First-principles data

Within r²SCAN, CaMo2O4 [I41/amd] (+3.6% uniaxial strain along [100], other dimensions held) is found to have a largest spin moment on one atom of 1.712 μB, an energy relative to the unstrained cell of 15.33 meV/atom and a uniaxial stress, positive in tension of 10.94 GPa. tetragonal Li-Cu compound Li$_4$Cu [I4/mmm, No. 139] was studied in r²SCAN (remark: without LO-TO splitting), where its highest zone-center phonon frequency equals 350 cm⁻¹. Within GGA-PBEsol, monoclinic CuGe$_3$NiO$_8$ [Cm, No. 8] ((100)-plane biaxial strain: -1.5%) (remark: without LO-TO splitting) is found to have a highest zone-center phonon frequency of 720 cm⁻¹. tetragonal Au$_2$GeTe$_4$Zn [I-4, No. 82] was studied in PET-OMat-S (machine-learned potential), where its elastic constant C44 equals 24.49 GPa, its Poisson's ratio (Hill average) equals 0.323, its longitudinal speed of sound in a polycrystal equals 3.122 km/s, its transverse speed of sound in a polycrystal equals 1.597 km/s and its elastic Debye temperature equals 169.6 K. tetragonal strontium calcium sulfide (SrCa$_3$S$_4$) [P4/mmm, No. 123] (-1.5% strain applied along the [110] axis) was studied in r²SCAN, where its mean transverse strain equals 0.222 %. triclinic AuHSe [P-1, No. 2] was studied in rev-vdW-DF2, where its formation energy equals 0.0 eV per atom. Within r2SCAN+D3(BJ), monoclinic S$_2$Sc$_6$Se$_2$Te$_5$ [C2/m, No. 12] is found to have a lowest optical phonon at the zone centre (negative if imaginary) of 55.89 cm⁻¹. monoclinic CdHgMgTe$_4$Zn [Pm, No. 6] was studied in MACE-MPA-0 (machine-learned potential), where its formation energy equals -0.5 eV per atom.